At the PET-OMat-S (machine-learned potential) level, intermetallic CoNiAl3 (P3m1) shows a mixing enthalpy with respect to P-3m1 Co2Al3 and P-3m1 Ni2Al3 of -5.212 meV per atom.
According to HSE06, a neutral zirconium vacancy (site 1 of 2) in ordered Hf0.25Zr0.75O2 (C222) (relative to the pure elements, supercell of 36 atoms) has a defect formation energy of 18.69 eV.
At the r2SCAN-L level, a selenium atom occupying a tellurium lattice site in niobium telluride Nb5Te4 (I4/m) (1 in every 12 substituted) shows a density of states within about 0.4 eV of the Fermi energy of 0.641 states/eV per atom.
According to vdW-DF2, a tin atom occupying a gallium lattice site (14-fold site) in intermetallic Rh2NiGa3 (P4/mmm) (1 in every 12 substituted) has a density of states within about 0.4 eV of the Fermi energy of 0.467 states/eV per atom.
According to PBEsol+DMFT, Ge1 La2 Ni1 O6 (C2/m) (remark: not the ground state) has a max. long-lived d moment (PM state) of 1.855 μB and a highest instantaneous on-site magnetic moment of the d electrons of 1.898 μB.
According to HSE06+D3(BJ), Al1 As1 Se3 (C2/m) has a computed largest gap near EF of 1.515 eV and a computed energy gap between occupied and unoccupied states of 1.515 eV.
According to PBEsol, a neutral molybdenum vacancy in hafnium molybdenum oxide HfMoO4 (Cmmm) (periodic cell with 24 atoms) has a density of states within about 0.4 eV of the Fermi energy of 0.240 states/eV per atom, a spin polarization ratio near the Fermi energy of 55.48 %, a total magnetic moment per cell of 1.999 μB and a largest atomic spin magnetic moment of 1.006 μB.
At the r2SCAN+SOC level, the (100) facet of iridium palladium silicide Ir2PdSi2 (P4/mbm) (thickness t = 7.0 Å) shows a density of states within about 0.2 eV of the Fermi energy of 0.471 states/eV per atom.
According to PBEsol, Ag2 Ge1 Hg1 Te4 (I-42m) has an average volume per atom of 31.3 Å^3/atom.
At the r2SCAN+rVV10 level, a tin atom occupying an indium lattice site (site 1 of 4) in Al3 As6 In4 P1 (R3m) (1 in every 12 substituted) (remark: doubtful) shows a substitution energy E_sub of 1.34 eV.
According to r2SCAN+rVV10+SOC, the (100) facet of ordered Ga0.4Al0.6As0.6Sb0.4 (Imm2) (thickness t = 8.3 Å) (remark: doubtful: it includes the strain energy of another functional's geometry) has an E_surf of 0.80 J m⁻².
At the PBEsol level, ordered CaNi2Al0.5Ga1.5 (C222) shows a density of states within about 0.4 eV of the Fermi energy of 0.584 states/eV per atom and a mixing enthalpy with respect to I4/mmm CaNi2Ga2 and I4/mmm CaNi2Al2 of 0.429 meV per atom.